Computed values

r2SCAN meta-GGA predicts that orthorhombic Cs3B3O4(OH)4·2H2O (space group Cmc21) has an average volume of cesium atoms by Bader partitioning of 34.3 Å³, an average volume of hydrogen atoms by Bader partitioning of 1.9 Å³, an average volume of boron atoms by Bader partitioning of 1.4 Å³ and an average volume of oxygen atoms by Bader partitioning of 16.2 Å³.
r2SCAN meta-GGA gives tetragonal Am2Ti2O5S2 (space group I4/mmm) a magnitude of m_s(Am) with SOC of 5.36 μB and a net spin moment μ_S from a spin-orbit calculation of 11.68 μB per formula unit.
r2SCAN meta-GGA predicts that Zr3Rh2 (space group P4/mmm) has an average volume of zirconium atoms by Bader partitioning of 16.3 Å³ and an average volume of rhodium atoms by Bader partitioning of 22.1 Å³.
r2SCAN meta-GGA gives monoclinic Sc2Rh3Si5 (space group C2/c) an ε_2^inter(0.5 eV) of 54, an ε_2^inter(0.75 eV) of 34, an ε_2^inter(1 eV) of 27, an ε_2^inter(1.25 eV) of 23, an ε_2^inter(1.5 eV) of 21 and an ε_2^inter(2 eV) of 18.
HSE06 hybrid DFT gives monoclinic Rb2USb2S6 (space group C2/m) a theoretical electronic band gap of 2.20 eV.
r²SCAN+rVV10 gives K5Cr2S6 (space group Cc) a hull distance of 70 meV per atom, a cohesion energy of 3.54 eV atom⁻¹ and a mass density of 2.17 g/cm^3.
r2SCAN meta-GGA predicts that La6NiIr2Pt (space group R3) has a theoretical electronic band gap of 0.00 eV.
r2SCAN meta-GGA gives trigonal CaMgGa2Al2 (space group P-3m1) a Ga 4s PDOS per atom integrated over occupied states of 1.2, an E_F-referenced center of mass of the occupied Ga 4s partial DOS of -6.52 eV, a Ga 4p PDOS per atom integrated over occupied states of 2.7, an E_F-referenced center of mass of the occupied Ga 4p partial DOS of -2.94 eV, an Al 3p PDOS per atom integrated over occupied states of 2.4 and an E_F-referenced center of mass of the occupied Al 3p partial DOS of -3.43 eV.